First-principles data

Crystal, Symmetry, Functional, Result
K6Hg2O, Fm-3m, r2SCAN, interband ε2 (3 eV) 1.3; interband ε2 (5 eV) 2.9
CuAu3Al, C2/m, r2SCAN, interband ε2 (0.5 eV) 84; interband ε2 (0.75 eV) 53; interband ε2 (1 eV) 29; interband ε2 (1.25 eV) 20; interband ε2 (1.5 eV) 13; interband ε2 (2 eV) 8.7
Y4NiAl, "P21/m, No. 11", r2SCAN, interband ε2 (0.5 eV) 65; interband ε2 (0.75 eV) 44; interband ε2 (1 eV) 36; interband ε2 (1.25 eV) 28; interband ε2 (1.5 eV) 21; interband ε2 (2 eV) 17
Mg2AgAu4In, "R-3m, No. 166", r2SCAN, interband ε2 (3 eV) 3.8; interband ε2 (5 eV) 3.2
LaYNiIr, "Amm2, No. 38", r2SCAN, interband ε2 (0.5 eV) 36; interband ε2 (0.75 eV) 23; interband ε2 (1 eV) 33; interband ε2 (1.25 eV) 33; interband ε2 (1.5 eV) 28; interband ε2 (2 eV) 24
GdAu, "Cmcm, No. 63", r2SCAN, interband ε2 (3 eV) 4.7; interband ε2 (5 eV) 6.9
BaPdCuP2, I-4m2, r2SCAN, interband ε2 (0.5 eV) 17; interband ε2 (0.75 eV) 9.2; interband ε2 (1 eV) 6.3; interband ε2 (1.25 eV) 11; interband ε2 (1.5 eV) 20; interband ε2 (2 eV) 10
Rh2IrPt2, "Immm, No. 71", r2SCAN, interband ε2 (3 eV) 13; interband ε2 (5 eV) 4.1